Compound, Space group, Functional, Computed least direct gap [eV]
AlBO3, P-3m1, HSE06, 7.34